formula  symmetry  system  theory  calculated band gap [eV]
(0 1 0)-oriented Cu1 Sb1 Se1 surface  Pnma, No. 62  6.1 Å thick film  hybrid DFT (HSE06)  1.16
(1 0 0)-oriented Au1 Pd5 surface  Cmmm, No. 65  7.8 Å thick film  DFT (PBEsol)  0.00
(0 1 0)-oriented calcium peroxide surface  C2/c, No. 15  8.9 Å thick film  HISS  3.87
(1 1 0)-oriented Ag4 Zr1 surface  I4/m, No. 87  13.9 Å thick film  hybrid DFT (HSE06)  0.00
(10-10)-oriented Ta1 Ti5 surface  P-62m, No. 189  13.0 Å thick film  DFT (r2SCAN)  0.00
Co2NiAl3  Cmmm  -  DFT (r2SCAN)  0.00
Cl1 H1 Sc1  R-3m, No. 166  2D slab, 2 monolayers  HSE06+D3(BJ)  0.00
Ga5 Hf1 Mg2  I4/mmm, No. 139  -  hybrid DFT (HSE06)  0.00
KSrSb  P63/mmc  -  rev-vdW-DF2  0.42
CuInSnTe4  I-4  -  AM05  0.39
(1 0 0)-oriented Ba1 In2 Pt1 Rh1 surface  P4/nmm, No. 129  7.0 Å thick film  optB88-vdW  0.00
(1 0 0)-oriented Ni8 Sb1 surface  I4/mmm, No. 139  11.3 Å thick film  hybrid DFT (HSE06)  0.00